First-principles data

[rev-vdW-DF2 on r2SCAN+rVV10 geometries] amorphous SiO2, one N2 molecule, at one cell's bottleneck, in a ring of 9 Si and 9 O atoms, centred 2.58 Å from the nearest atom of the undisturbed glass, closest contact N to O 2.75 Å (remark: not checked against measurements; a learned potential made the glass): activation energy for permeation, from the gas phase to the top of the easiest path through the glass = 0.13 eV, activation energy for diffusion, from the most stable site to the top of the easiest path through the glass = 0.37 eV